Computed values

| Formula | Symmetry | Case | Theory | Remark | Result |
|---|---|---|---|---|---|
| Zn2NiRu | P4/mmm | - | BLYP | - | formation energy -0.03 eV per atom |
| Co6NbTa | P4/mmm | - | DFT-PBEsol | - | shear modulus (Hill average) 149.4 GPa; Young's modulus (Hill average) 378.0 GPa; elastic constant C11 410.0 GPa; elastic constant C12 197.3 GPa; elastic constant C13 197.1 GPa; elastic constant C33 410.8 GPa |
| In4PAs2Sb | R3m | - | DFT-HSE06 | - | volume 29.3 Å³ per atom |
| GaTa2C | R-3m | - | GAM | - | density of states within about 0.2 eV of the Fermi level 0.568 states/eV per atom; mean Fermi velocity 4.344 10⁵ m/s; Drude plasma energy (mean over directions) 5.204 eV; Drude plasma energy (in the basal plane) 5.271 eV; Drude plasma energy (along c) 5.068 eV; resistivity times mean free path, ρλ (mean over directions) 9.767 10⁻¹⁶ Ω m² |
| SnGe4 | R3m | - | MS1 | doubtful: it includes the strain energy of another functional's geometry | formation energy 0.06 eV per atom |
| GaCu7 | Fm-3m | cell parameters taken from Cu7Si | DFT-r2SCAN | doubtful: the k-mesh, or the interpolation on it, may be too coarse | density of states within about 0.2 eV of the Fermi level 0.236 states/eV per atom |
| CuCsC2 | P4/mmm | cell parameters taken from RbCuC2 | LDA+SOC | - | calculated smallest direct gap 0.967 eV |
| PtWTi2 | Fm-3m | - | DFT-r2SCAN | - | volume 15.4 Å³ per atom |
| PtPdNa4H4 | Cmmm | - | PET-MAD-S 1.6 (machine-learned potential) | - | bulk modulus 30 GPa |
| monoclinic Cu2GeS3 | - | +0.75% equibiaxial strain in (001) | DFT-r2SCAN | - | volume 18.5 Å³ per atom |
| Bi2AlIn | Pmmn | - | DFT (LDA) | - | density of states within about 0.2 eV of the Fermi level 0.412 states/eV per atom |
| AlK2H5 | P4/mmm | - | DFT-r2SCAN | - | lowest optical phonon at the zone centre (negative if imaginary) 103.9 cm⁻¹; mean electronic relative permittivity 2.766; long-wavelength refractive index (mean over directions) 1.663; birefringence (extraordinary less ordinary index) 0.095 |
| ZnMg5O6 | P-6m2 | at p = 8 GPa | PET-OMat-S (machine-learned potential) | - | mean lattice thermal conductivity at 300 K 34.53 W/(m K); lattice thermal conductivity across the c axis at 300 K 31.22 W/(m K); lattice thermal conductivity along the c axis at 300 K 41.15 W/(m K); mean lattice thermal conductivity at 300 K with a single isotope of each element 36.32 W/(m K) |
| WMoTi4C4 | Pm | +1.5% biaxial strain parallel to (001), zero out-of-plane strain | PET-MAD-S 1.6 (machine-learned potential) | without LO-TO splitting | highest zone-center phonon 645 cm⁻¹ |
| TlInBr2Cl | P1 | - | DFT-PBEsol | - | transverse speed of sound in a polycrystal 0.925 km/s; elastic Debye temperature 96.28 K |
| SnIn2S | I-42d | -1.5% equibiaxial strain in (001) | DFT-PBEsol | without LO-TO splitting | highest zone-center phonon 231 cm⁻¹ |